surface reaction SiH₃Cl* → SiH₂Cl* + H* on CoSi (100), Co/Si-terminated, carrying 1.9 Cp per nm² beforehand, slab area 1.56 × 10⁻¹⁴ cm² per cell
functional: rev-vdW-DF2
Si-H distance in the transition state (breaking bond): 2.61 Å
magnitude of the transition state's imaginary frequency (rigid slab): 475 cm-1
net Bader charge on the adsorbate in the transition state: -0.37 e
zero-point correction to the forward barrier: -0.08 eV